First-principles data

| Crystal | Symmetry | Case | Functional | Remark | Result |
|---|---|---|---|---|---|
| Ru | P6_3/mmc, #194 | substitutional S solute on the Ru site at a coherent (10-12) twin boundary | RPBE on r2SCAN geometries | not checked against measurements; the reference site may not be converged; a lower structure may be missing | segregation energy (on the tighter site in the fault plane, negative if bound) -1.332 eV |
| ZnO | P63mc | Li on Zn's site at the I2 stacking fault on (0001), charge -1 | PBEsol on r2SCAN geometries | not checked against measurements | segregation energy (on the site nearest the fault plane, negative if bound, from the side of the polar fault on which the guest's energy is lower) 0.075 eV; segregation energy (on the lowest site near the fault, negative if bound, from the side of the polar fault on which the guest's energy is lower) 0.015 eV |
| gallium antimonide (GaSb) | F-43m, #216 | Fe_Ga at the (111) intrinsic stacking fault, defect charge of 0 | DFT (r2SCAN) | not checked against measurements | segregation energy (on the site nearest the fault plane, negative if bound) -0.042 eV; change in the fault energy per 1% of sites (estimated for a dilute random solution) -0.9 mJ/m² |
| Si | Fd-3m, #227 | silver interstitial at a coherent twin boundary (CTB) lying on (111), defect charge of +1 | HSE06 on r2SCAN geometries (VASP) | not checked against measurements | segregation energy (on the lowest site in the fault, negative if bound) -0.241 eV |
| C | Fd-3m, #227 | substitutional Si solute on the C site at a coherent (111) twin boundary, defect charge of 0 | DFT (r2SCAN) | not checked against measurements | segregation energy (on the site nearest the fault plane, negative if bound) -0.210 eV; change in the fault energy per 1% of sites (estimated for a dilute random solution) -5.9 mJ/m² |
| InAs | F-43m | B on In's site at the intrinsic stacking fault on (111), charge 0 | HSE06 on r2SCAN geometries (VASP) | not checked against measurements | segregation energy (on the site nearest the fault plane, negative if bound) 0.027 eV; segregation energy (on the lowest site near the fault, negative if bound) -0.018 eV |
| one Ta-for-Si substitution 1.5 Å deep in IrSi(011) with Si termination | - | indexed with b < a < c | rev-vdW-DF2 | this method missed its lab check on pure metals; a whole plane shifted sideways, so it may depend on the slab's size; reference state: a whole plane shifted sideways, so it may depend on the slab's size | segregation energy (from the like site 4.5 Å deep, negative if this site is favored) 0.08 eV |
| SiC | P63mc | interstitial H at the stacking fault (4,1) on (0001), 4H polytype, Zhdanov numbers counted towards the Si face, charge +1 | PBEsol on rescaled r2SCAN geometries (VASP) | not checked against measurements; uncertain by about 0.005 eV from the potential step across the fault | segregation energy (on the lowest site in or beside the fault, negative if bound, from the side of the polar fault on which the guest's energy is lower) 0.015 eV |
| Ru-Al compound RuAl | Pm-3m, #221 | Fe_Ru at the (112) APB, displacement vector 1/2[11-1], after lateral displacement from the ideal structure | RPBE on r2SCAN geometries | not checked against measurements | segregation energy (on the site nearest the fault plane, negative if bound) -0.251 eV |
| Mo | Im-3m, #229 | Pt substituting for Mo at the unstable stacking fault for 1/2[11-1] slip on (112) | DFT (r2SCAN) | not checked against measurements | segregation energy (on the site nearest the fault plane, negative if bound) -1.101 eV |
| titanium nitride (TiN) | Fm-3m, #225 | Pt substituting for Ti at the unstable stacking fault for 1/2[1-10] slip on (110) | DFT (r2SCAN) | not checked against measurements; a lower structure may be missing | segregation energy (on the site nearest the fault plane, negative if bound) -2.222 eV; segregation energy (on the lowest site near the fault, negative if bound) -2.762 eV |
| TaSi2 | P6222 | Nb on Ta's site at the stacking fault on (0001), with a shift of 1/6[2-1-10] | DFT (r2SCAN) | not checked against measurements | segregation energy (on the site nearest the fault plane, negative if bound) -0.008 eV; change in the fault energy per 1% of sites (estimated for a dilute random solution) 0.3 mJ/m² |
| Rh | Fm-3m | Sn on Rh's site at the intrinsic stacking fault on (111) | DFT (r2SCAN) | not checked against measurements | segregation energy (on the site nearest the fault plane, negative if bound) -0.117 eV |
| Ag | Fm-3m, #225 | Cr substituting for Ag at the unstable stacking fault for 1/6[11-2] slip on (111) | PBEsol on r2SCAN geometries | not checked against measurements | segregation energy (on the site nearest the fault plane, negative if bound) 0.023 eV; segregation energy (on the lowest site near the fault, negative if bound) 0.002 eV |
| BN | F-43m, #216 | Cu interstitial at the (111) ISF, defect charge of +1 | DFT (r2SCAN) | not checked against measurements | segregation energy (on the lowest site in the fault, negative if bound, from the side of the polar fault on which the guest's energy is lower) -0.762 eV |
| Ir | Fm-3m, #225 | substitutional Ta solute on the Ir site at a coherent (111) twin boundary | RPBE on r2SCAN geometries | not checked against measurements; the reference site may not be converged | segregation energy (on the site nearest the fault plane, negative if bound) -0.095 eV; segregation energy (on the lowest site near the fault, negative if bound) -0.146 eV |
| single B-for-Si substitution in the terminating Si plane of CoSi2(111) | - | - | rev-vdW-DF2 | this method missed its lab check on pure metals; the thin clean slab is slightly more stable with its upper planes slid; reference state: a whole plane shifted sideways, so it may depend on the slab's size | segregation energy (from the like site 6.1 Å deep, negative if this site is favored) -0.16 eV |
| Ge | Fd-3m | interstitial Pd at the extrinsic stacking fault on (111), charge 0 | r2SCAN (VASP) | not checked against measurements | segregation energy (on the lowest site in or beside the fault, negative if bound) -0.106 eV |
| Cl in place of one Ti atom 2.2 Å below the Ti(0001) surface | - | Cl relaxes off the site | RPBE on rescaled rev-vdW-DF2 geometries | the same calculation in rev-vdW-DF2 missed its lab check on pure metals; magnetic, but relaxed without spin; a whole plane shifted sideways, so it may depend on the slab's size; metastable, as a structure with a displaced host atom lies lower; reference state: a whole plane shifted sideways, so it may depend on the slab's size | segregation energy (from the like site 4.5 Å deep, negative if this site is favored) 0.04 eV |
| Al-Sc compound Al3Sc | Pm-3m, #221 | tungsten on the aluminum sublattice at an SISF on (111), 1/3[-1-12] translation across the fault plane | RPBE on r2SCAN geometries | not checked against measurements | segregation energy (on the site nearest the fault plane, negative if bound) -0.195 eV |
| δ-Ni2Si(100) slab in which one Si atom 3.1 Å below the Ni-terminated surface is replaced by As | - | indexed with b < a < c | r2SCAN+rVV10 on rescaled rev-vdW-DF2 geometries | the same calculation in rev-vdW-DF2 missed its lab check on pure metals; run without spin, though it may be magnetic | segregation energy (from the like site 3.5 Å deep, negative if this site is favored) -0.06 eV |
| InN | P63mc | N vacancy at the I1 stacking fault on (0001), charge +1 | HSE06 on r2SCAN geometries | not checked against measurements | segregation energy (on the site nearest the fault plane, negative if bound, from the side of the polar fault on which the guest's energy is lower) 0.043 eV; segregation energy (on the lowest site near the fault, negative if bound, from the side of the polar fault on which the guest's energy is lower) -0.005 eV |
| W | Im-3m, #229 | Zn substituting for W at the unstable stacking fault for 1/2[1-11] slip on (110) | RPBE on r2SCAN geometries | not checked against measurements; the reference site may not be converged | segregation energy (on the site nearest the fault plane, negative if bound) -0.698 eV |
| one P-for-Al substitution 2.9 Å deep in NiAl(100) with Al termination | - | - | BEEF-vdW on rescaled rev-vdW-DF2 geometries | the same calculation in rev-vdW-DF2 missed its lab check on pure metals; reference state: run without spin, though it may be magnetic | segregation energy (from the like site 5.7 Å deep, negative if this site is favored) 0.10 eV |